DFT results

r2SCAN+D4 predicts that SiClF3 (Cmc21) has a magnetic moment of 0.0 μB/atom.
r2SCAN gives CsCuHgS2 (I-4m2) a volume of 25 Å³/atom.
r2SCAN predicts that RbPdF4 (P4/mmm) has a volume of 17 Å³/atom.
r2SCAN+U gives AgNiF3 (Pmn21) a largest atomic moment of 1.74 μB, a magnetisation of 0.00 T and a lead of parallel spins over the best other order of -9 meV per magnetic atom.